Computed values

According to ωB97X-D3(BJ), gaseous NbF5(NMe3)⁻ (doublet, anion of: pentafluoro(trimethylamine)niobium) has a Hirshfeld charge q(Nb) of 0.73 e, a lowest Hirshfeld partial charge on any F atom of -0.39 e, a Hirshfeld charge of the most positive fluorine atom of -0.31 e, a net Hirshfeld charge on the coordinated trimethylamine of 0.03 e, a Hirshfeld spin density on Nb of 0.81 and a minimum stockholder (Hirshfeld) spin population at an individual F atom of 0.00.